Simulation summary

Ba2LaRuO6 (R-3), Nb substituting for Ba, 1 in 8; r2SCAN (remark: not the ground state); mean dopant-site bond length (CN = 9): 2.479 Å; ΔV_atom/V_atom: -1.170 %
K2NiF4-type Ba₂ZrO₄, Ta_Ba defect, 1 in every 10 substituted; r2SCAN; mean dopant-site bond length (CN = 9): 2.662 Å; ΔV_atom/V_atom: -0.776 %